| Crystal | Space group | Case | Theory | Remark | Result |
|---|---|---|---|---|---|
| 4H-SiC | - | defect pair of boron on the carbon site and boron on the carbon site (B(C)–B(C)), 4H polytype, charge +1, spin 1/2, on the quasi-cubic site of C and the quasi-cubic site of C, about C1 symmetry, nucleus: Si with 2 C at 1.83 to 1.84 Å and 2 B at 1.97 to 1.98 Å, 1.98 Å from the atom with the most spin | HSE | probably depends on the cell's size | atomic spin population (Voronoi partitioning) -0.004 electrons; local s-channel spin population (PAW-sphere projection) -0.002 electrons; PAW-sphere p spin population of the atom -0.008 electrons; d-orbital spin population in the atom's PAW sphere 0.006 electrons |
| Si | - | defect pair of a substitutional aluminum atom and chromium at an interstitial site (Al(Si)–Cr(i)), charge +1, spin 2, about Cs symmetry, nucleus: Si with 4 Si at 2.33 to 2.42 Å and 1 Cr at 2.53 Å, 2.53 Å from the atom with the most spin, mean of 2 alike | DD-PBE0 on HSE06 geometries | - | atomic spin population (Voronoi partitioning) 0.068 electrons |
| monoclinic HfO2 | P2_1/c, monoclinic | tin on the hafnium site (Sn(Hf)), charge +1, spin 1/2, about C1 symmetry, nucleus: Hf with 7 O at 2.04 to 2.24 Å, 2.24 Å from the atom with the most spin | PBEsol on HSE06 geometries | - | atomic spin population (Voronoi partitioning) -0.008 electrons |
| beta-Si3N4 | P63/m | Cr on Si's site, charge +1, spin 1/2, about Cs symmetry, nucleus: Cr with 4 N at 1.77 to 1.79 Å, part of the defect and with the most spin | r2SCAN on HSE06 geometries | - | atomic spin population (Voronoi partitioning) 1.113 electrons |
| alpha-quartz SiO2 | P3_221, trigonal | defect pair of carbon on the silicon site and copper at an interstitial site (C(Si)–Cu(i)), charge 0, spin 1/2, about C2 symmetry, nucleus: Cu with 2 O at 1.78 Å and 1 C at 1.91 Å, part of the defect and with the most spin | PBEsol on HSE06 geometries | - | atomic spin population (Voronoi partitioning) 0.495 electrons |